| compound | system | method | remark | result |
|---|---|---|---|---|
| reaction Ru(hfac)2* + O* → Ru(CF3C(O)CC(CF3)O)(hfac)* + OH* on Ru(0001) | hfac: hexafluoroacetylacetonate | RPBE//rev-vdW-DF2 | this method puts whole depositions too far uphill | reaction energy at infinite separation of the adsorbed species 0.49 eV |
| MoO₂I* → MoOI* + O* on Mo(110) | - | RPBE//rev-vdW-DF2 | this method puts whole depositions too far uphill; a bond is so stretched that an adsorbate may be little more than its pieces | reaction energy at infinite separation of the adsorbed species -0.50 eV |
| amorphous SiO₂ with 4.1×10¹⁴ OH/cm² | reaction triazole → C2H2N3* + H* (by N-H scission, opening one of the surface's Si-O bonds; triazole = 1,2,4-triazole), 1.45 nm² cell | optB88-vdW//r²SCAN+rVV10 | not checked against measurements; one patch of a glass that a learned potential made; the slab has a lower form | reaction energy from the separated reactants to the adsorbed products -0.13 eV |